Simulation summary

According to r²SCAN, Ca2Si9B36C (Cm) has a formation energy of -0.18 eV per atom.
At the r²SCAN level, CeNa2P2 (P-3m1) shows a formation energy of -0.96 eV per atom.
According to r²SCAN, Nb2CrIr9 (P4/mmm) has a formation energy of -0.51 eV per atom.
At the r2SCAN+U+rVV10 level, Br4FeTl (Pnna) shows a formation energy of -0.77 eV per atom.